First-principles data

Cs2ZrF6 in P-3m1 by PBEsol => cesium p-band centre (occupied states only) -3.81 eV
CsSrCl₃ in R3̄, rhombohedral by r²SCAN+rVV10 => cesium p-band centre (occupied states only) -5.65 eV, energy of the Cl p band bottom relative to the Cs p band top 4.33 eV